Simulation summary

| Crystal | Symmetry | Theory | Mo 4d orbital occupancy per atom | Occupied Mo 4d band center relative to the Fermi level [eV] | Cr 3d orbital occupancy per atom | Occupied Cr 3d band center relative to the Fermi level [eV] | Fe 3d orbital occupancy per atom | Occupied Fe 3d band center relative to the Fermi level [eV] |
|---|---|---|---|---|---|---|---|---|
| Fe4CrMo | F-43m | r2SCAN meta-GGA | 5.3 | -2.62 | 5.1 | -1.57 | 6.7 | -2.58 |